We ran SCAN+rVV10 on a (001) slab of CoAsTe (space group P213) (14.8 Å film) (remark: doubtful: it includes the strain energy of another functional's geometry) and found that its surface energy γ is 1.11 J/m².
When the (111) surface of CrIr3 (space group Pm-3m) (8.7 Å film) is calculated with r2SCAN (remark: doubtful), the surface energy γ is 2.60 J/m².
When a (110) slab of Mo2AsS2 (space group P21/m) (11.2 Å film) is calculated with vdW-DF2 (remark: doubtful: it includes the strain energy of another functional's geometry), the surface energy γ is 1.24 J/m².
When a (100) slab of IrGe (space group Pnma) (8.3 Å film) is calculated with LDA (remark: doubtful: it includes the strain energy of another functional's geometry), the surface energy γ is 2.48 J/m².